First-principles data

When Ta4TiNbC2N4 in P3m1 is calculated with MACE-MPA-0 (machine-learned potential), the second-order elastic constant C44 is 40.67 GPa. When AlIn3SbAs3 in P3m1 is calculated with PET-MAD-S 1.6 (machine-learned potential), the second-order elastic constant C44 is 22.26 GPa, the Poisson's ratio from the Hill-averaged bulk and shear moduli is 0.297, the theoretical Vickers hardness (H_v, empirical model) is 3.888 GPa, the v_L (polycrystal) is 4.132 km/s, the polycrystalline shear wave velocity is 2.219 km/s and the Debye characteristic temperature from elastic data is 241.5 K. When In3P2As in P3m1 is calculated with GFN1-xTB (tight binding), the second-order elastic constant C44 is 17.96 GPa, the Poisson's ratio from the Hill-averaged bulk and shear moduli is 0.349, the theoretical Vickers hardness (H_v, empirical model) is 3.169 GPa, the v_L (polycrystal) is 4.280 km/s, the polycrystalline shear wave velocity is 2.063 km/s and the Debye characteristic temperature from elastic data is 230.1 K. We ran DFT-PBE on ZrGeTe in P4/nmm and found that its second-order elastic constant C44 is 46.75 GPa, its Poisson's ratio from the Hill-averaged bulk and shear moduli is 0.185, its v_L (polycrystal) is 3.370 km/s, its polycrystalline shear wave velocity is 2.095 km/s and its Debye characteristic temperature from elastic data is 242.3 K. When Zn5HgS6 in P3m1 is calculated with Stillinger-Weber (force field), the second-order elastic constant C44 is 20.97 GPa, the Poisson's ratio from the Hill-averaged bulk and shear moduli is 0.367, the v_L (polycrystal) is 4.736 km/s, the polycrystalline shear wave velocity is 2.171 km/s and the Debye characteristic temperature from elastic data is 265.7 K. Experiment gives TiN (Fm-3m) a C44 of 163 GPa (cubic). When rock-salt TiN in Fm-3m is calculated with RPBE, the second-order elastic constant C44 is 157.9 GPa. When PbCdRh2Li4 in R3m is calculated with MACE-MPA-0 (machine-learned potential), the second-order elastic constant C44 is 16.91 GPa, the Poisson's ratio from the Hill-averaged bulk and shear moduli is 0.357, the v_L (polycrystal) is 3.516 km/s, the polycrystalline shear wave velocity is 1.656 km/s and the Debye characteristic temperature from elastic data is 219.0 K. We ran DFT-PBEsol on Pb2SnS3 in P-3m1 (remark: doubtful) and found that its second-order elastic constant C44 is 52.32 GPa, its Poisson's ratio from the Hill-averaged bulk and shear moduli is 0.266, its v_L (polycrystal) is 3.887 km/s, its polycrystalline shear wave velocity is 2.194 km/s and its Debye characteristic temperature from elastic data is 248.6 K. We ran PBE+D3(BJ) on BiSbSe3 in R3m and found that its second-order elastic constant C44 is 29.74 GPa. We ran MACE-MPA-0 (machine-learned potential) on Mg5S3Se2 in R3m and found that its second-order elastic constant C44 is 16.39 GPa. When AsAlO3 in R3m is calculated with SevenNet-l3i5+D3(BJ) (machine-learned potential), the second-order elastic constant C44 is 37.21 GPa, the Poisson's ratio from the Hill-averaged bulk and shear moduli is 0.296, the v_L (polycrystal) is 6.585 km/s, the polycrystalline shear wave velocity is 3.547 km/s and the Debye characteristic temperature from elastic data is 525.4 K. When In4P3As in P3m1 is calculated with SevenNet-l3i5 (machine-learned potential), the second-order elastic constant C44 is 27.00 GPa.